Computed values

1. Ge3Sb2O9 (space group P6_3/m, hexagonal): r²SCAN+rVV10 compression modulus 44 GPa
2. C8H10N2OS (space group P-1): r²SCAN+rVV10 compression modulus 15 GPa
3. Sc3PSe2 (space group C2/m, monoclinic): r2SCAN meta-GGA compression modulus 90 GPa
4. Fe9O10 (space group P-1, triclinic): r²SCAN+U compression modulus 165 GPa
5. Sr2ZrTe4 (space group Pbam): r²SCAN+rVV10 compression modulus 38 GPa
6. Y2CoS (space group Cmcm, orthorhombic): r2SCAN meta-GGA compression modulus 81 GPa
7. Ca2Pt7AlSi3 (space group I-4m2, tetragonal): r2SCAN meta-GGA compression modulus 157 GPa
8. Ta5Nb6Pt (space group Immm, orthorhombic): r2SCAN meta-GGA compression modulus 198 GPa
9. In5P3Te3 (space group Pmm2, orthorhombic): r²SCAN+rVV10 compression modulus 46 GPa
10. BaLaAgS3 (space group Pnma): r²SCAN+rVV10 compression modulus 49 GPa
11. C17H23Cl2N3O2Zn (space group P1, triclinic): r²SCAN+rVV10 compression modulus 11 GPa
12. Pd8SnBi2 (space group C2/m, monoclinic): r2SCAN meta-GGA compression modulus 130 GPa